the dissociative (e,2e) ionization of gas-phase Fe(CO)$_4$(PF$_3$) to PF$_3$⁺ and neutral Fe(CO)$_4$ was studied in PBE0-D3(BJ)//ωB97X-D3(BJ) (remark: not checked against measurements; the double hybrid and the other functionals disagree; a ground state's spin is unsure), where its thermochemical reaction threshold ΔE(0 K) equals 12.73 eV.

Sn on Hf's site next to Y on Hf's site in monoclinic HfO2 (P21/c) (charge +1, spin 1, about C1 symmetry, nucleus: O with 1 Sn at 2.01 Å, 1 Hf at 2.10 Å, 1 O at 2.25 Å and 1 Y at 2.38 Å, 3.02 Å from the atom with the most spin) was studied in HSE06, where its p-orbital spin population in the atom's PAW sphere equals 0.299 electrons.